First-principles data

crystal & space group & case & theory & remark & result \\
\hline
Ir2P & Fm-3m & Te substituting for P, 1 in 8 & rSCAN & doubtful: it includes the strain energy of another functional's geometry & substitution energy E$_{sub}$ 3.05 eV \\
Si2CGe & Cm & neutral Si-on-C antisite, under +2% of biaxial strain in the (10-10) plane (on the ordered crystal's own axes), 32-atom cell, from the pure elements & LDA & doubtful: it includes the strain energy of another functional's geometry & defect formation energy -1.88 eV \\